Formula; System; Theory; Remark; Result
ABC-type thermal ALD of Mo on Mo(110) (A = MoOCl3, B = O2, C = CH3OH); doses: 10 Pa for 2 s then 100 Pa for 10 s then 100 Pa for 10 s, with 5 s purges; a mean-field microkinetic model on rev-vdW-DF2 (worse than guessing on published processes); "this model missed its lab check; saturation is unsure, as dense layers rebuild the surface; no growth of Mo, with solid MoO2 favoured; that may be false, as this functional puts deposition too far uphill"; "net Mo growth per cycle (100 °C) 0.00 atoms/nm²; net Mo growth per cycle (200 °C) 0.00 atoms/nm²; net Mo growth per cycle (300 °C) 0.00 atoms/nm²; net Mo growth per cycle (400 °C) 0.00 atoms/nm²"
thermal ALD of MoSi2 on Si-terminated tetragonal MoSi2(112) from Mo(PF3)6, then SiH3CH3; doses: 10 Pa for 2 s then 100 Pa for 10 s, with 5 s purges; a mean-field microkinetic model on rev-vdW-DF2 (worse than guessing on published processes); "this model missed its lab check; saturation is unsure, as dense layers rebuild the surface; no growth of MoSi2, with solid SiC favoured; that may be false, as this functional puts deposition too far uphill"; "net Mo growth per cycle (100 °C) 0.00 atoms/nm²; net Si growth per cycle (100 °C) 0.00 atoms/nm²; net Mo growth per cycle (200 °C) 0.00 atoms/nm²; net Si growth per cycle (200 °C) 0.00 atoms/nm²"